{"compound": "gas-phase protolysis MoHCp(CO)3 + HI → MoCpI(CO)3 + H2", "method": "r2SCAN-D4//ωB97X-D3(BJ)", "remark": "the same calculation in ωB97M-V missed its lab check on transition metals' reaction enthalpies", "enthalpy of reaction at 298 K [kJ/mol]": -59.8}
{"compound": "gas-phase ligand exchange Cu(dmap)2 + SiH3N(CH3)2 → Cu(N(CH3)2)(dmap) + SiH3OCH(CH2N(CH3)2)(CH3)", "system": "dmap: 1-dimethylamino-2-propoxide", "method": "PW6B95-D3(BJ)//ωB97X-D3(BJ)", "remark": "not checked against measurements", "enthalpy of reaction at 298 K [kJ/mol]": 49.8}
{"compound": "reaction of Si(CH₃)₄ with PH₃ to form CH₃Si(CH₃)₂PH₂ and CH₄ in the gas phase", "method": "ωB97M-V//ωB97X-D3(BJ)", "enthalpy of reaction at 298 K [kJ/mol]": -18.6, "Δ_rG(100 °C, 1 bar) [kJ/mol]": -23.1, "Δ_rG(200 °C, 1 bar) [kJ/mol]": -24.2, "Δ_rG(300 °C, 1 bar) [kJ/mol]": -25.2, "Δ_rG(400 °C, 1 bar) [kJ/mol]": -26.3}
{"compound": "gas-phase insertion Pt(CH3)3Cp + SiHCl → Pt(SiHClCH3)(CH3)2Cp", "method": "ωB97M-V//ωB97X-D3(BJ)", "remark": "this method missed its lab check on transition metals' reaction enthalpies", "enthalpy of reaction at 298 K [kJ/mol]": -332.9, "Δ_rG(100 °C, 1 bar) [kJ/mol]": -262.4, "Δ_rG(200 °C, 1 bar) [kJ/mol]": -243.4, "Δ_rG(300 °C, 1 bar) [kJ/mol]": -224.6, "Δ_rG(400 °C, 1 bar) [kJ/mol]": -205.9}
{"compound": "insertion reaction ScCl₃ + GeH₂ → Sc(GeH₂Cl)Cl₂ in the gas phase", "method": "ωB97M-V//ωB97X-D3(BJ)", "remark": "this method missed its lab check on transition metals' reaction enthalpies; the bond is only partly broken in the product", "enthalpy of reaction at 298 K [kJ/mol]": -132.7, "Δ_rG(100 °C, 1 bar) [kJ/mol]": -76.8, "Δ_rG(200 °C, 1 bar) [kJ/mol]": -61.4, "Δ_rG(300 °C, 1 bar) [kJ/mol]": -46.2, "Δ_rG(400 °C, 1 bar) [kJ/mol]": -31.1}
{"compound": "the gas-phase ligand exchange WH2(O)Cl2 + BH3 → WH3(O)Cl + BH2Cl", "method": "PBE0-D3(BJ)//ωB97X-D3(BJ)", "remark": "not checked against measurements", "enthalpy of reaction at 298 K [kJ/mol]": 1.3}
{"compound": "gas-phase silylation reaction MoF₆ + Si₂Cl₆ → Mo(SiCl₃)F₅ + SiCl₃F", "method": "ωB97M-V//ωB97X-D3(BJ)", "remark": "not checked against measurements", "enthalpy of reaction at 298 K [kJ/mol]": -67.7, "Δ_rG(100 °C, 1 bar) [kJ/mol]": -76.1, "Δ_rG(200 °C, 1 bar) [kJ/mol]": -78.6, "Δ_rG(300 °C, 1 bar) [kJ/mol]": -81.2, "Δ_rG(400 °C, 1 bar) [kJ/mol]": -83.8}
{"compound": "the gas-phase protolysis RuOClF3 + HCl → RuOCl2F2 + HF", "method": "CCSD(T)//ωB97X-D3(BJ)", "remark": "the same calculation in ωB97M-V missed its lab check on transition metals' reaction enthalpies", "enthalpy of reaction at 298 K [kJ/mol]": -48.5}
{"compound": "the gas-phase oxidative addition Ir(Me-amd)(CO)2 + HI → IrH(Me-amd)I(CO)2", "system": "Me-amd: N,N'-dimethylacetamidinate", "method": "ωB97M-V//ωB97X-D3(BJ)", "remark": "this method missed its lab check on transition metals' reaction enthalpies; the path may end in a higher isomer of the product", "enthalpy of reaction at 298 K [kJ/mol]": -116.9, "Δ_rG(100 °C, 1 bar) [kJ/mol]": -54.6, "Δ_rG(200 °C, 1 bar) [kJ/mol]": -37.8, "Δ_rG(300 °C, 1 bar) [kJ/mol]": -21.2, "Δ_rG(400 °C, 1 bar) [kJ/mol]": -4.6}
{"compound": "gas-phase ligand exchange between ZrHF₃ and SiH₄ to form ZrH₂F₂ and SiH₃F", "method": "PW6B95-D3(BJ)//ωB97X-D3(BJ)", "remark": "not checked against measurements", "enthalpy of reaction at 298 K [kJ/mol]": 109.3}
{"compound": "reaction of SiH₂I₂ with CH₃SH to form SiHI₂SCH₃ and H₂ in the gas phase", "method": "ωB97M-V//ωB97X-D3(BJ)", "enthalpy of reaction at 298 K [kJ/mol]": -54.1, "Δ_rG(100 °C, 1 bar) [kJ/mol]": -36.5, "Δ_rG(200 °C, 1 bar) [kJ/mol]": -31.7, "Δ_rG(300 °C, 1 bar) [kJ/mol]": -27.2, "Δ_rG(400 °C, 1 bar) [kJ/mol]": -22.8}
{"compound": "gas-phase reaction between SiH(CH₃)₃ and atomic Br yielding SiH(CH₂)(CH₃)₂ and HBr by abstraction", "method": "r2SCAN-D4//ωB97X-D3(BJ)", "enthalpy of reaction at 298 K [kJ/mol]": 40.0}
{"compound": "Ga(C₂H₅)₃ + CF₃ → Ga(C₂H₄)(C₂H₅)₂ + CHF₃ (abstraction, gas phase)", "method": "PW6B95-D3(BJ)//ωB97X-D3(BJ)", "enthalpy of reaction at 298 K [kJ/mol]": -73.6}
{"compound": "reaction of Si(OCH₃)₄ with CH₃SH to form Si(OCH₃)₃(SCH₃) and CH₃OH in the gas phase", "method": "ωB97M-V//ωB97X-D3(BJ)", "enthalpy of reaction at 298 K [kJ/mol]": 58.3, "Δ_rG(100 °C, 1 bar) [kJ/mol]": 55.1, "Δ_rG(200 °C, 1 bar) [kJ/mol]": 54.1, "Δ_rG(300 °C, 1 bar) [kJ/mol]": 53.1, "Δ_rG(400 °C, 1 bar) [kJ/mol]": 52.1}
{"compound": "SiCl₄ + GeH₃ → SiCl₃ + GeH₃Cl (abstraction, gas phase)", "method": "PW6B95-D3(BJ)//ωB97X-D3(BJ)", "enthalpy of reaction at 298 K [kJ/mol]": 41.0}
{"compound": "the gas-phase abstraction Pt(MeCp)(CH3)3 + CF3 → Pt(MeCp)(CH2)(CH3)2 + CHF3", "method": "r2SCAN-D4//ωB97X-D3(BJ)", "remark": "the same calculation in ωB97M-V missed its lab check on transition metals' reaction enthalpies", "enthalpy of reaction at 298 K [kJ/mol]": -25.8}